Computed values

1. monolayer of MoS2, then modified (added O: 5.7 per nm²), recoil ejection of MoO6S from the surface, kick along the outward normal to the group MoO6S as a whole, which has 1 Mo-O bond to the surface and whose Mo lies 2.66 Å below the highest atom, 1.40 nm² cell at 0 K, one trajectory after a recoil of 2.389 eV: r2SCAN molecular dynamics (remark: may be off, as the trajectory didn't conserve energy well) net spin moment inside the atomic spheres of the MoO6S at 38.04 fs 0.00 μB, net spin moment inside the atomic spheres of the MoO6S at 92.04 fs 0.00 μB, net spin moment inside the atomic spheres of the MoO6S at 170.04 fs 0.00 μB